First-principles data

model 2 of the a-SiO2/a-InGaZnO4 interface with a nearby oxygen vacancy, 1.8 Å into the amorphous SiO2 from interface 2, total charge 0, reaction: the O vacancy + H2 → 2 H on its cations / HSE06 + transition-state theory with a kT/h prefactor (remark: one path at one site in one model; may include a change elsewhere in the stack; not checked against measurements) / log10 of the zero-point-corrected forward rate per second (at 125 °C) -10.1 / log10 of the zero-point-corrected forward rate per second (at 400 °C) -0.4 / log10 of the zero-point-corrected reverse rate per second (at 125 °C) -11.4 / log10 of the zero-point-corrected reverse rate per second (at 400 °C) -1.2
a regular As-As bond near the interface of Al2O3 on As-terminated In0.5Ga0.5As(001), 1.2 Å into the In0.5Ga0.5As from interface 1, the upper As-terminated (001) face of In0.5Ga0.5As against Al2O3, total charge 0, reaction: among the atoms of As-As + H2, a step that breaks As-As and H-H and forms As-H and As-H / RPBE + transition-state theory with a kT/h prefactor (remark: one path at one site in one model; a more direct path may be much lower; not checked against measurements) / log10 of the zero-point-corrected forward rate per second (at 125 °C) 0.8 / log10 of the zero-point-corrected forward rate per second (at 400 °C) 6.0 / log10 of the zero-point-corrected reverse rate per second (at 125 °C) 6.5 / log10 of the zero-point-corrected reverse rate per second (at 400 °C) 9.4